At the HISS level, interstitial H near the interface of SiO2 on the polar faces of 4H-SiC (4.1 Å into the amorphous SiO2 from interface 2, the C face, (000-1), of 4H-SiC against SiO2, bonded to 1 O at charge +1, bonded to 1 Si at charge -1) (remark: one site in one model; a metastable level in HSE06; the same calculation in HSE06 missed its lab check) shows a thermodynamic charge-state transition energy (0/-1) measured from the valence band top of 4H-SiC of 2.61 eV.
At the HSE level, a Si dangling bond (backed by three C) with N in place of the Si near the interface of Al2O3 on 4H-SiC(0001) (interface 1 (Al2O3 on the silicon face, (0001), of 4H-SiC), 0.9 Å into the 4H-SiC) (remark: one site in one model; a metastable level; this method missed its lab check) shows a thermodynamic charge-state transition energy (0/-1) measured from the valence band top of 4H-SiC of 3.12 eV and a thermodynamic charge-state transition energy (-1/-2) measured from the valence band top of 4H-SiC of 3.04 eV.